First-principles data

* FePd2Cu (space group I4/mmm), spins up-down-up-down: LDA maximum atom-resolved spin moment 2.973 Bohr magnetons, total energy with respect to the ferromagnetically initialised state 145.7 meV per Fe atom